Computed values

1. Rb4K4Se3S (space group Pm): r²SCAN+D3(BJ)-ATM electron effective mass m* 0.29 m0
2. Pb3HfTi2O9 (space group P4mm): r²SCAN+rVV10 (remark: doubtful: it relaxed to a cell whose proportions differ from the given one's by over 8%) electron effective mass m* 0.86 m0
3. AgInGa4TeS3Se4 (space group Cm): GGA-PBEsol electron effective mass m* 0.13 m0
4. Fr2ScInI6 (space group Fm-3m): r²SCAN+D3(BJ)-ATM (remark: doubtful) electron effective mass m* 2.17 m0